Task: estimate the PBEsol result for the close-packed ledge of type A, with a fourfold microfacet, on (111)-oriented surfaces of cobalt in Fm-3m (unreconstructed monolayer-high step modeled by a (557) vicinal slab with 12.0 Å terraces, site-averaged over Co having 9 neighbors within a radius of 2.94 Å).
Answer: displacement Δz from the ideal bulk site along the outward normal of the vicinal surface -0.04 Å, mean signed deviation of bond lengths from their bulk values -0.9 %, centroid of the occupied d-projected DOS with respect to EF -2.08 eV and atomic magnetic moment 1.71 μ_B

Task: estimate the r2SCAN result for a (10-11) slab of aluminum nitride in P6_3mc (wurtzite, 18.9 Å slab relaxed in the 1×1 cell, cleaved between planes 0.39 Å apart, Al-terminated on both faces, N atom 0.24 Å below the outermost atom on one face) (remark: may depend on the slab's thickness).
Answer: outward displacement from the ideal bulk position -0.01 Å, in-plane displacement from the bulk position 0.05 Å, q_Bader -2.17 e, closest N-Al contact 1.784 Å and atomic magnetic moment 0.20 μ_B

Task: estimate the PBEsol result for the B step (close-packed, with a triangular microfacet) on the Ti-ended (111) surface of TiN in Fm-3m (unreconstructed, one layer high, from the vicinal (332) surface with terraces 13.8 Å wide, second lowest-energy edge termination in PBEsol at midway chemical potentials, whose least coordinated atom is Ti with 2 neighbours, with 0.33 fewer N atoms per period than the crystal and its terraces would have, for the Ti atom with 4 neighbours within 2.53 Å).
Answer: displacement Δz from the ideal bulk site along the outward normal of the vicinal surface -0.16 Å, mean signed deviation of bond lengths from their bulk values -2.3 % and centroid of the occupied d-projected DOS with respect to EF -2.89 eV